DFT results

Crystal; Symmetry; Method; Result
Pd4GaAs; Pnma; r2SCAN meta-GGA; "magnitude of the As quadrupole coupling constant 30.9 MHz; As NQR frequency ν_NQR (highest line) 15.4 MHz"
Mg2PtBi; P4/mmm; r2SCAN meta-GGA; "magnitude of the Bi quadrupole coupling constant 250 MHz; Bi NQR frequency ν_NQR (highest line) 41.6 MHz"
Li2EuGeSe2S2; C2; r2SCAN meta-GGA; "magnitude of the Eu quadrupole coupling constant 64.0 MHz; Eu NQR frequency ν_NQR (highest line) 18.2 MHz; germanium electric field gradient (Vzz) 1.29 ×10²¹ V/m²; Ge quadrupolar asymmetry parameter ηQ 0.39; magnitude of the Ge quadrupole coupling constant 6.10 MHz; Ge NQR frequency ν_NQR (highest line) 1.00 MHz"
CaAs2O6; P63/mcm; r2SCAN meta-GGA; "magnitude of the As quadrupole coupling constant 10.1 MHz; As NQR frequency ν_NQR (highest line) 5.03 MHz; oxygen electric field gradient (Vzz) -11.4 ×10²¹ V/m²; O quadrupolar asymmetry parameter ηQ 0.84; magnitude of the O quadrupole coupling constant 7.03 MHz; O NQR frequency ν_NQR (highest line) 1.91 MHz"
CaTa2Ir2; I4/mmm; r2SCAN meta-GGA; "magnitude of the Ta quadrupole coupling constant 1852 MHz; Ta NQR frequency ν_NQR (highest line) 397 MHz"
BaSrCu2P2; P-3m1; r2SCAN meta-GGA; "magnitude of the Sr quadrupole coupling constant 18.9 MHz; Sr NQR frequency ν_NQR (highest line) 3.15 MHz; copper electric field gradient (Vzz) 12.3 ×10²¹ V/m²; Cu quadrupolar asymmetry parameter ηQ 0.00; magnitude of the Cu quadrupole coupling constant 65.5 MHz; Cu NQR frequency ν_NQR (highest line) 32.7 MHz"
ZnMo2O4; Fd-3m; r2SCAN+U; "magnitude of the Mo quadrupole coupling constant 0.450 MHz; Mo NQR frequency ν_NQR (highest line) 0.131 MHz; oxygen electric field gradient (Vzz) 3.00 ×10²¹ V/m²; O quadrupolar asymmetry parameter ηQ 0.04; magnitude of the O quadrupole coupling constant 1.86 MHz; O NQR frequency ν_NQR (highest line) 0.557 MHz"
SrCoGe3; I4mm; r2SCAN meta-GGA; "magnitude of the Co quadrupole coupling constant 6.26 MHz; Co NQR frequency ν_NQR (highest line) 1.34 MHz"